Task: estimate the PBE0-D3(BJ) result for the gas-phase reaction SeCl(OtBu) → SeCl + OtBu.
Answer: r(Se-O), leaving ligand, reactant geometry 1.760 Å, overall Wiberg-Mayer bond order between the leaving ligand and the rest of the complex 0.94, relaxed force constant of the bond that breaks 372 N/m, QTAIM charge of the leaving ligand in the reactant -0.44 e and vertical electronic dissociation energy (unrelaxed fragments) 256 kJ/mol